First-principles data

compound & symmetry & functional & remark & excess enthalpy over a mechanical mixture of P42/mmc TaW₂Mo₅ and P42/mmc TaTi₂Mo₅ [meV atom⁻¹] \\
\hline
Mo₁₀W₃TiTa₂ & #47 & DFT-r2SCAN & doubtful & -29.38 \\
Mo₁₀WTi₃Ta₂ & #47 & MS1 & doubtful: it includes the strain energy of another functional's geometry & -27.54 \\